Computed values

Q: What does r2SCAN+rVV10 give for a rhodium-for-bismuth substitution in rhombohedral Bi2Se3 (space group R-3m)?
A: The distance between Rh and its nearest neighbor Se in the 0 charge state is 2.52 angstrom and the Rh dopant offset from the lattice site at q = 0 is 0.33 angstrom.

Q: What does r2SCAN give for a rhodium-for-magnesium substitution in MgZn7Se8 (magnesium zinc selenide) (space group F-43m) (chemically ordered alloy)?
A: The distance between Rh and its nearest neighbor Se in the +2 charge state is 2.39 angstrom, the Rh dopant offset from the lattice site at q = +2 is 0.02 angstrom, the distance between Rh and its nearest neighbor Se in the +1 charge state is 2.41 angstrom, the Rh dopant offset from the lattice site at q = +1 is 0.05 angstrom, the distance between Rh and its nearest neighbor Se in the 0 charge state is 2.51 angstrom and the Rh dopant offset from the lattice site at q = 0 is 0.01 angstrom.